Computed values

## orthorhombic Ti4GaB6 (Cmmm)
r2SCAN meta-GGA results
bulk modulus: 218 GPa

## Ni3Pd5Ag (I4mm)
r2SCAN meta-GGA results
bulk modulus: 171 GPa

## tetragonal AlPO4 (aluminum phosphate) (I-4)
r2SCAN meta-GGA results
bulk modulus: 21 GPa
experiment: AlPO4 (berlinite, P3121): bulk modulus = 36 GPa (single crystal, isothermal, pressure derivative assumed 4, static compression)

## chalcopyrite InAlAs2 (I-42d)
r2SCAN meta-GGA results
bulk modulus: 67 GPa

## Fe5Co3Al20 (Amm2)
r2SCAN meta-GGA results
bulk modulus: 123 GPa

## tetragonal KAgI2 (potassium diiodoargentate) (P-42_1m)
r²SCAN+rVV10 results
bulk modulus: 14 GPa

## orthorhombic Bi2MgHfO8 (Imm2)
r²SCAN+rVV10 results
bulk modulus: 159 GPa

## BaSr2PbO (P4/mmm)
r²SCAN+rVV10 results
bulk modulus: 45 GPa

## cubic TiFeCoSn (F-43m)
r2SCAN meta-GGA results
bulk modulus: 152 GPa

## Nb6Mn6BeSi5 (P-62m)
r2SCAN meta-GGA results
bulk modulus: 163 GPa

## trigonal Cr3ReO8 (P-3m1)
r2SCAN meta-GGA results
bulk modulus: 185 GPa

## tetragonal TaNbO4 (I4_1md)
r2SCAN meta-GGA results
bulk modulus: 264 GPa